Rh-Co-Cu-Al compound RhCoCu2Al6 (space group #156), neutral rhodium-on-aluminum antisite defect (Rh_Al) (next to 6 Al, 3 Co, 1 Cu and 1 Rh), calculated in a cell of 30 atoms; HISS; DOS within ~0.4 eV of EF: 0.308 states/eV per atom
Ti2NbB4 (titanium niobium boride) (space group #71), neutral vacant boron site (Va_B) (3-fold site), calculated in a cell of 35 atoms; N12; DOS within ~0.4 eV of EF: 0.409 states/eV per atom